When MnAsSeS3 (P-1, No. 2) is calculated with r2SCAN+rVV10, the average DOS within approximately ±0.4 eV of the Fermi level is 0.214 states/eV per atom, the spin polarization P close to the Fermi level is 7.34 %, the highest spin moment of any atom is 2.934 Bohr magnetons and the mixing energy relative to MnAsSe4 and MnAsS4 in the C2/m structure is 8.425 meV/atom.
We ran r2SCAN meta-GGA on a (10-10) film of Ta2NbP3 (about 10 Å thick ({11-20} on the underlying hexagonal axes), with W for the outermost Ta) and found that its average DOS within approximately ±0.2 eV of the Fermi level is 0.573 states/eV per atom.
We ran r2SCAN+SOC on the (11-20) surface of SrZn2In (R3m) (4.4 Å film) and found that its average DOS within approximately ±0.2 eV of the Fermi level is 0.845 states/eV per atom.
When the (100) surface of LaCoAl (Pbcm) (16.7 Å film) is calculated with DFT (PBEsol), the average DOS within approximately ±0.2 eV of the Fermi level is 0.796 states/eV per atom.
We ran HSE03 on L12 Pt3Sn and found that its average DOS within approximately ±0.4 eV of the Fermi level is 0.259 states/eV per atom.
We ran PET-OMat-S (machine-learned potential) on Ag7Cu2 (C2/m, No. 12) and found that its isotropic shear modulus μ (Hill approximation) is 25.77 GPa, its modulus of elasticity (Hill average) is 70.84 GPa, its Poisson's ratio from the Hill-averaged bulk and shear moduli is 0.374, its longitudinal sound velocity vl (polycrystalline) is 3.606 km/s, its aggregate shear-wave velocity VS is 1.616 km/s and its elastic Debye temperature θD is 213.2 K.
When Mg2Cd5HgS8 (Fmm2, No. 42) is calculated with HSE06 hybrid DFT, the mean atomic volume is 24.8 A^3/atom.
We ran r2SCAN meta-GGA on MgCd2ZnTe4 (C2, No. 5) and found that its cell parameter a is 14.36 Å, its cell length b is 6.432 Å and its unit cell dimension c is 12.82 Å.